CdZnSi2As4 (I-4) | r2SCAN+rVV10 | magnetization M 0.00 Bohr magnetons per atom
TlAuSe (P4/nmm) | HSE | computed E_gap 0.12 eV
NaMgNbO4 (P3) | r²SCAN | ω_max(Γ) without LO-TO splitting 905 1/cm | Raman scattering efficiency of the strongest peak in the 120–400 cm⁻¹ range 189.5 10⁻⁹ per cm and steradian | differential Raman cross-section per unit volume summed over all non-LO lines between 120 and 400 cm⁻¹ 1117.8 10⁻⁹ per cm and steradian | integrated intensity of the strongest Raman peak between 120 and 400 cm⁻¹ relative to the whole spectrum 9 %
KHCO3 (P1) | r²SCAN | wavenumber of the strongest IR band 3356 1/cm | band strength A of the most intense infrared absorption 1575 km/mol per formula unit | summed intensity of all IR-active modes per unit volume 57.46 km/mol per Å³ | IR intensity ratio I_max/ΣI 35 % | ω_max(Γ) without LO-TO splitting 3356 1/cm
ThAsTe (P4/nmm) | r²SCAN | cell volume per atom 27.7 A^3/atom
CaAu (Cmcm) | r²SCAN | flat-surface absorptance averaged over the solar spectrum 39 % | plasmonic figure of merit −ε′/ε″ at 633 nm 0.86 | reflectivity at 633 nm 62 % | daylight transmittance at a film thickness of 10 nm 52 % | ΔR between polarizations at 633 nm 23 points | intermediate principal plasma energy normalized to the largest 0.74
Tl2CdThSe4 (P2/m) | HSE | computed direct gap Eg^dir 1.70 eV
Sn2TeI2 (R-3m) | r2SCAN+rVV10 with independent particles and HSE06's gap | high-frequency dielectric constant ε∞ in the independent-particle approximation 12.41 | spread in the absorption edge across light polarizations 0.09 eV | linear absorption coefficient at a wavelength of 589 nm 14.49 per μm
RbAu5P2 (R3m) | r²SCAN | magnetization M 0.00 Bohr magnetons per atom
Sn4P3S (Pm-3m) | r2SCAN with the coupling to phonons | r2SCAN Sommerfeld coefficient 12.23 mJ/(mol K²)
Nb5B3C (Amm2) | r²SCAN | cell volume per atom 12.4 A^3/atom
Hf3MoTc2Ge3 (Amm2) | GGA-PBEsol | ΔHf -0.66 eV atom⁻¹
ThSnO3 (P4/nmm) | r²SCAN | high-frequency relative permittivity 5.70
Li5H4F (R3m) | r²SCAN | maximum electromechanical coupling coefficient k_t² 19.7 % | highest longitudinal piezoelectric charge constant 25.5 pC/N | maximum longitudinal piezoelectric stress coefficient 0.82 C m⁻² | maximum effective transverse piezoelectric coefficient e31,f 0.72 C m⁻² | highest longitudinal piezoelectric g constant 301.3 mV m/N | maximum energy harvesting figure of merit e31,f²/ε 7.6 GPa
TlPb3Te3I (Pm-3m) | r2SCAN+rVV10 | cell volume per atom 35.0 A^3/atom
CsWO2(AsO4) (Fddd) | PBE0 | ΔHf -1.84 eV atom⁻¹
orthorhombic perovskite CdTiO3 (Pnma) | r²SCAN | computed Kane energy at the minimum direct band gap 0.00 eV
Na(H2S)(SeH) (C2/m) | r2SCAN+rVV10, averaged at 300 K | direction-averaged hole mass 6.45 m_0
Ac2AsO4(N3) (P-1) | r2SCAN+rVV10 (remark: without LO-TO splitting) | highest optical phonon frequency at Γ 2173 1/cm
TiP2Se2S4 (Fdd2) | r2SCAN+rVV10 | ΔHf -0.62 eV atom⁻¹
K2MgTe2 (Ibam) | r2SCAN+rVV10 | magnetization M 0.00 Bohr magnetons per atom
Cu3Sn4Se2I7 (P3m1) | HSE06+D3 | computed direct gap Eg^dir 0.74 eV | density ρ 5.83 g/cm3 | formation energy with respect to competing phases 43 meV per atom
KCuBeSiSe4 (Ama2) | r2SCAN+rVV10, averaged at 300 K | direction-averaged hole mass 0.78 m_0
LiMnS2 (Pmmn) | r²SCAN | ΔHf -1.16 eV atom⁻¹
Ca4Cd2In2Te (I4/mmm) | GGA-PBE | magnetization M 0.00 Bohr magnetons per atom
Rb2Na2BaP2 (R-3m) | r2SCAN, of the electrons alone, at long wavelengths | refractive index n 2.550 | optical birefringence 0.087
TaI2Br2 (Immm) | r²SCAN | computed Kane energy at the minimum direct band gap 0.03 eV | computed optical absorption edge minus bandgap 0.62 eV
CsPbBiS3 (P3m1) | r2SCAN, of the electrons alone, at long wavelengths | optical birefringence 0.577 | refractive index n 2.861
NbO2Br (Ama2) | HSE | computed direct gap Eg^dir 2.82 eV
Nb4Fe4Si7 (I4/mmm) | r²SCAN | density ρ 6.63 g/cm3 | formation energy with respect to competing phases -25 meV per atom | cohesive energy 5.67 eV atom⁻¹ | DOS(EF) 0.50 per eV per atom
Ni3CdInS2 (R-3m) | GGA-PBEsol | resistivity anisotropy ρ_max/ρ_min 1.57 | electron-phonon resistivity at 300 K along the direction of highest conductivity 19.24 μΩ-cm | line resistivity at 8 nm linewidth and 300 K (square cross-section) 39.4 μΩ-cm
RbKAsP2 (Fmmm) | r2SCAN+rVV10 with independent particles and HSE06's gap, where absorption reaches 1 per μm (remark: by direct transitions alone, 0.28 eV above the indirect gap) | photon energy at α = 1 × 10⁴ cm⁻¹ 1.35 eV